DFT-PBEsol run on GeSi2N4 in Cc, neutral vacant Si site (Va_Si) (site 1 of 2), 28-atom supercell, referenced to the pure elements finished: energy of formation = 10.45 eV